Q: What does HISS give for substitutional Sn at the In site with added H near the interface between amorphous Al₂O₃ and bixbyite In₂O₃(001) (0.9 Å into the bixbyite In2O3 from interface 1) (remark: one site in one model; a metastable level in HSE06; the passivant doesn't stay bonded at the defect; its depth differs with its charge; the same calculation in HSE06 missed its lab check)?
A: The position of the +1/0 defect level above the bixbyite In₂O₃ valence band maximum is 1.77 eV.